DFT results

wurtzite AlN (P63mc), Ge on Al's site next to Zn on Al's site, charge +1, spin 1/2, about C1 symmetry, nucleus: Al with 4 N at 1.87 to 1.90 Å, 1.9 Å from the atom with the most spin, the lower in isotropic coupling's size of 2 such by r2SCAN on HSE06 geometries (remark: the isotropic part lacks core polarization) → ²⁷Al isotropic hyperfine coupling constant -21.0 MHz, b(²⁷Al) = (A_∥ − A_iso)/2 0.63 MHz
theta-Al2O3, Mg dopant on an Al site next to a Ga dopant on an Al site (Mg_Al–Ga_Al), charge 0, spin 1/2, on the Al site with 4 O at a mean 1.77 Å and the Al site with 6 O at a mean 1.93 Å, about C1 symmetry, nucleus: Al with 4 O at 1.73 to 1.82 Å, 1.82 Å from the atom with the most spin by r2SCAN on HSE06 geometries (remark: HSE06, which gave the structure, may spread the hole too far; the isotropic part lacks core polarization) → ²⁷Al isotropic hyperfine coupling constant -18.8 MHz, b(²⁷Al) = (A_∥ − A_iso)/2 0.72 MHz